Simulation summary

V5Te8 (space group C2/m, no. 12)
functional: r²SCAN+rVV10
ρ: 6.57 g cm⁻³
E_hull (compound itself excluded from the hull): 18 meV/atom
cohesive energy per atom: 3.99 eV/atom
total density of states (TDOS) at EF: 0.39 per eV per atom

ordered Mg0.2Zn0.8S (space group P3m1, no. 156)
functional: r²SCAN
ρ: 3.67 g cm⁻³
E_hull (compound itself excluded from the hull): 18 meV/atom
cohesive energy per atom: 3.34 eV/atom

SnIn5Sb3Te (space group P1, no. 1)
functional: r²SCAN+rVV10
ρ: 5.60 g cm⁻³
E_hull (compound itself excluded from the hull): 10 meV/atom
cohesive energy per atom: 2.96 eV/atom

Sb8Se3 (space group R-3m, no. 166)
functional: r²SCAN+rVV10
ρ: 6.25 g cm⁻³
E_hull (compound itself excluded from the hull): 19 meV/atom
cohesive energy per atom: 2.88 eV/atom
total density of states (TDOS) at EF: 0.06 per eV per atom

Ti2Ge (space group P-62m, no. 189)
functional: r²SCAN
ρ: 5.74 g cm⁻³
E_hull (compound itself excluded from the hull): -4 meV/atom
cohesive energy per atom: 5.09 eV/atom
total density of states (TDOS) at EF: 0.54 per eV per atom

AgLa4Te3 (space group P2/c, no. 13)
functional: r²SCAN
ρ: 6.45 g cm⁻³
E_hull (compound itself excluded from the hull): 35 meV/atom
cohesive energy per atom: 4.58 eV/atom
total density of states (TDOS) at EF: 0.84 per eV per atom

PtZr2Si2 (space group Immm, no. 71)
functional: r²SCAN
ρ: 8.51 g cm⁻³
E_hull (compound itself excluded from the hull): 34 meV/atom
cohesive energy per atom: 6.38 eV/atom
total density of states (TDOS) at EF: 0.48 per eV per atom

SnTiCa2Si2O10 (space group P-1, no. 2)
functional: r²SCAN
ρ: 4.05 g cm⁻³
E_hull (compound itself excluded from the hull): 1 meV/atom
cohesive energy per atom: 6.15 eV/atom

Ti5HfN5 (space group C2/m, no. 12)
functional: r²SCAN
ρ: 6.84 g cm⁻³
E_hull (compound itself excluded from the hull): 36 meV/atom
cohesive energy per atom: 6.69 eV/atom
total density of states (TDOS) at EF: 0.50 per eV per atom

Sn3Te4 (space group R-3m)
functional: r²SCAN
ρ: 6.25 g cm⁻³
total density of states (TDOS) at EF: 0.50 per eV per atom

Li2GeF6 (space group P321, no. 150)
functional: r²SCAN+rVV10
ρ: 3.68 g cm⁻³
E_hull (compound itself excluded from the hull): -73 meV/atom
cohesive energy per atom: 4.40 eV/atom

Y3Se4 (space group Cmmm, no. 65)
functional: r²SCAN
ρ: 5.12 g cm⁻³
E_hull (compound itself excluded from the hull): -2 meV/atom
cohesive energy per atom: 5.38 eV/atom
total density of states (TDOS) at EF: 0.25 per eV per atom

TiCu4Se4 (space group P-43m, no. 215)
functional: r²SCAN
ρ: 5.80 g cm⁻³
E_hull (compound itself excluded from the hull): 6 meV/atom
cohesive energy per atom: 3.95 eV/atom

Hf6ON2 (space group P-31m, no. 162)
functional: r²SCAN
ρ: 13.46 g cm⁻³
E_hull (compound itself excluded from the hull): 44 meV/atom
cohesive energy per atom: 7.14 eV/atom
total density of states (TDOS) at EF: 0.65 per eV per atom

Ga2GeSe (space group I-42d, no. 122)
functional: r²SCAN+rVV10
ρ: 5.15 g cm⁻³
E_hull (compound itself excluded from the hull): -1 meV/atom
cohesive energy per atom: 3.55 eV/atom

Bi2Zr3Sb (space group Cmcm, no. 63)
functional: r²SCAN+rVV10
ρ: 9.20 g cm⁻³
E_hull (compound itself excluded from the hull): -9 meV/atom
cohesive energy per atom: 4.94 eV/atom
total density of states (TDOS) at EF: 0.56 per eV per atom

Zn2Au4Y3 (space group Amm2, no. 38)
functional: r²SCAN+rVV10
ρ: 10.67 g cm⁻³
E_hull (compound itself excluded from the hull): 12 meV/atom
cohesive energy per atom: 4.30 eV/atom
total density of states (TDOS) at EF: 0.57 per eV per atom

Ti2IrGa3 (space group P63/mmc)
functional: r²SCAN
ρ: 9.04 g cm⁻³
E_hull (compound itself excluded from the hull): 77 meV/atom
cohesive energy per atom: 4.77 eV/atom
total density of states (TDOS) at EF: 0.42 per eV per atom

V2TiN (space group P4/nmm, no. 129)
functional: r²SCAN
ρ: 5.75 g cm⁻³
E_hull (compound itself excluded from the hull): 4 meV/atom
total density of states (TDOS) at EF: 0.62 per eV per atom

Cd3Mg2TeS4 (space group Cm, no. 8)
functional: r²SCAN+rVV10
ρ: 4.17 g cm⁻³
E_hull (compound itself excluded from the hull): 49 meV/atom
cohesive energy per atom: 3.29 eV/atom

Lu2Li4O5 (space group Cmmm, no. 65)
functional: r²SCAN
ρ: 5.94 g cm⁻³
E_hull (compound itself excluded from the hull): 57 meV/atom
cohesive energy per atom: 5.45 eV/atom

Rh3Ni2La (space group P6/mmm, no. 191)
functional: r²SCAN
ρ: 9.75 g cm⁻³
E_hull (compound itself excluded from the hull): 4 meV/atom
total density of states (TDOS) at EF: 0.94 per eV per atom

CsSbTeO6 (space group Imma, no. 74)
functional: r²SCAN
ρ: 5.94 g cm⁻³
E_hull (compound itself excluded from the hull): -86 meV/atom
cohesive energy per atom: 4.02 eV/atom

Sc7In3 (space group Immm)
functional: GGA-PBEsol
ρ: 4.88 g cm⁻³
E_hull (compound itself excluded from the hull): 20 meV/atom
total density of states (TDOS) at EF: 1.28 per eV per atom

DyAgHg (space group P63/mmc), no spin
functional: r²SCAN
ρ: 11.66 g cm⁻³
total density of states (TDOS) at EF: 0.533 per eV per atom

In2PtBa (space group Cmcm, no. 63)
functional: r²SCAN
ρ: 8.61 g cm⁻³
E_hull (compound itself excluded from the hull): -21 meV/atom
cohesive energy per atom: 3.91 eV/atom
total density of states (TDOS) at EF: 0.41 per eV per atom

CaMnF6 (space group R-3)
functional: r²SCAN
ρ: 3.13 g cm⁻³
E_hull (compound itself excluded from the hull): -38 meV/atom
cohesive energy per atom: 4.62 eV/atom
lab value: density = 3.07 g/cm³ (LiSbF6 type, powder, X-ray density)

Cu10LaBa (space group Pmmm, no. 47)
functional: GGA-PBEsol
ρ: 8.07 g cm⁻³
E_hull (compound itself excluded from the hull): 29 meV/atom
total density of states (TDOS) at EF: 0.51 per eV per atom

CdLi2Ge (space group Fm-3m, no. 225)
functional: r²SCAN
ρ: 5.07 g cm⁻³
E_hull (compound itself excluded from the hull): 77 meV/atom
total density of states (TDOS) at EF: 0.32 per eV per atom

Hf3NaS6 (space group C2/m, no. 12)
functional: r²SCAN+rVV10
ρ: 5.50 g cm⁻³
E_hull (compound itself excluded from the hull): -7 meV/atom
cohesive energy per atom: 5.76 eV/atom
total density of states (TDOS) at EF: 0.31 per eV per atom

CuTbAs2 (space group P4/nmm, no. 129)
functional: r²SCAN
ρ: 8.25 g cm⁻³
E_hull (compound itself excluded from the hull): -38 meV/atom
total density of states (TDOS) at EF: 0.21 per eV per atom

Tb2TeS2 (space group Pnma, no. 62)
functional: HSE
ρ: 6.96 g cm⁻³
E_hull (compound itself excluded from the hull): 57 meV/atom